Computed values

| Compound | Space group | Case | Functional | Result |
|---|---|---|---|---|
| PbHg2SSe2 | #36 | - | HSE12s | theoretical smallest direct gap 2.131 eV; hole mass (harmonic mean over directions) 0.776 m_e |
| C34H24O2 | #15 | - | SCC-DFTB+LJ (tight binding) | theoretical smallest direct gap 1.256 eV |
| CsPbInCl6 | #149 | -0.75% (0001) biaxial strain | DFT-r2SCAN | theoretical smallest direct gap 4.082 eV |
| RbLaS2 | #194 | constrained to the RbYbS2 lattice | DFT-r2SCAN | theoretical smallest direct gap 2.595 eV |
| CsNa2Sb | #166 | - | DFT-HSE06 | theoretical smallest direct gap 0.850 eV; hole mass (harmonic mean over directions) 0.309 m_e |
| Mg2Zn3S2Se3 | #44 | +1% (010) biaxial strain | DFT-HSE06 | theoretical smallest direct gap 2.868 eV; hole mass (harmonic mean over directions) 0.503 m_e; energy relative to the unstrained cell 1.594 meV/atom; mean in-plane stress, positive in tension 1.105 GPa |
| C3H5AuClN | #11 | pressure: 8 GPa | revPBE0 | theoretical smallest direct gap 4.825 eV |
| BeCd5Te6 | #156 | +2.4% (11-20) biaxial strain | DFT-HSE06 | theoretical smallest direct gap 1.393 eV |
| FeGa3 | #136 | uniaxial [100] strain of +1.5% | DFT-HSE06 | theoretical smallest direct gap 1.536 eV; energy relative to the unstrained cell 1.720 meV/atom; uniaxial stress, positive in tension 2.733 GPa |
| Cs2NiBrCl5 | #107 | +1.2% (001) biaxial strain | DFT-HSE06 | theoretical smallest direct gap 1.843 eV; energy relative to the unstrained cell 0.309 meV/atom; mean in-plane stress, positive in tension 0.192 GPa |
| TlGaF6 | #148 | under biaxial strain of +3% in the (0001) plane, other dimensions fixed | GLLB-SC | theoretical smallest direct gap 5.590 eV |
| InOBr | #59 | constrained to the TlOBr lattice | GW (G0W0 from PBEsol) | theoretical smallest direct gap 3.524 eV |
| C4H6N4O3Se2 | #2 | -2.4% (100) biaxial strain | r²SCAN+D3(BJ) | theoretical smallest direct gap 3.443 eV |
| C12H10I2CdN2O4 | P-1 | - | DFT-PBEsol | theoretical smallest direct gap 1.573 eV |
| SiF4 | #15 | +2% (001) biaxial strain | DD-r²SCANH | theoretical smallest direct gap 15.53 eV |
| C32H34N2O2S2 | #2 | - | DFT-PBEsol | theoretical smallest direct gap 0.936 eV |
| Sn3Si2GeN8 | #8 | - | vdW-DF-cx | theoretical smallest direct gap 1.080 eV |
| Ba4SbAsBr2 | #119 | constrained to the Sr4SbAsBr2 lattice | r²SCAN0 | theoretical smallest direct gap 1.500 eV |
| NaCdI3 | #148 | +1% (0001) biaxial strain | RS-DDH | theoretical smallest direct gap 3.829 eV |
| C8H4N2 | P21/c | - | SCAN0 | theoretical smallest direct gap 5.206 eV |
| NaLiV2Se3S | #12 | +1.5% (001) biaxial strain | DFT-r2SCAN | theoretical smallest direct gap 0.609 eV |
| Ca2BiTaO6 | Fm-3m | - | DD-r²SCANH | theoretical smallest direct gap 3.502 eV |
| Sr2GaSiN | #11 | - | DFT-HSE06 | theoretical smallest direct gap 1.370 eV |
| Mo3Se4Te2 | #156 | pressure: 1 GPa | HSE06+D3 | theoretical smallest direct gap 1.176 eV |
| PNO2F6 | #12 | pressure: 1 GPa | rev-vdW-DF2 | theoretical smallest direct gap 3.371 eV |
| C6H11Cl3O2 | #14 | pressure: 4 GPa | HSE06+D3 | theoretical smallest direct gap 7.396 eV |
| YIn5AlN7 | R3m | -1% biaxial strain in the (0001) plane | evGW0@r²SCAN | theoretical smallest direct gap 1.408 eV |
| Al3B2Sb5 | I-4m2 | - | sX-LDA | theoretical smallest direct gap 0.469 eV |
| Pb2HgZn2Te5 | #160 | - | DFT-r2SCAN | theoretical smallest direct gap 1.027 eV |
| RbNa5As2 | Immm | +0.5% biaxial strain in the (010) plane | PBE0 | theoretical smallest direct gap 0.915 eV |
| PbGeS2O8 | R-3m | - | r²SCAN0 | theoretical smallest direct gap 5.504 eV |
| K2SI3Br3 | #42 | +0.8% (001) biaxial strain | M06-2X | theoretical smallest direct gap 3.898 eV |